Computed values

compound	system	theory	remark	d(Ti–C) for the 2 closest C neighboring Ti or its starting site [angstrom]	longitudinal force constant between Ti and each of the 2 nearest C atoms neighboring it or its starting site [eV/Å²]	shortest Ti–Si distance among the neighbors of Ti and of its initial site [angstrom]	Ti–Si stretching force constant for the nearest Si among the neighbors of Ti and of its initial site [eV/Å²]	length of each of the 2nd through 3rd shortest Ti–Si contacts, counting neighbors of Ti and of its unrelaxed position [angstrom]	Ti–Si stretching force constant for the 2nd to 3rd nearest Si atoms among the neighbors of Ti and of its initial site [eV/Å²]
4H-carborundum	C-site Ti, 4H polytype, hexagonal C site, charge state +2, Ti relaxed off-center, resembling a vacancy-interstitial pair	HSE06 hybrid DFT	from a small supercell, whose images affect the defect strongly	2.13	7.9	2.22	16.4	2.32	12.4